Simulation summary

compound & space group & method & result \\
\hline
WTa₂B₆ & R-3m, no. 166 & PET-OMAD-S (machine-learned potential) & elastic-constant Debye temperature TD 584.5 K \\
Cd2SnPbPSb3 & P1 & PET-OMat-S (machine-learned potential) & bulk modulus K 37 GPa \\